DFT results

## UFeSe3 in Cmcm
DFT-r2SCAN results
magnetic moment: 0.80 μB/atom